| Formula | Symmetry | Theory | Remark | Magnetization M [Bohr magnetons per atom] |
|---|---|---|---|---|
| triclinic Hf7CeO16 | No. 2 | DFT-r2SCAN | - | 0.0 |
| trigonal ordered K1.5Li2.5Bi | No. 164 | r²SCAN+rVV10 | the magnetic order is undecided | 0.1 |